Computed values

With HSE06, we obtain for tetragonal SrCuTeF (space group P4/nmm) a magnetization M of 0.00 Bohr magnetons per atom. With r2SCAN, we obtain for monoclinic Ra3BaSi2O4 (space group P2_1/m) a mean atomic volume of 24.2 Å³ per atom.